Calculated properties

Within r²SCAN, Na3Mn2BiO6 (C2/m, no. 12) (external pressure of 10 GPa) is found to have a net magnetic moment of 0.0 μB per atom.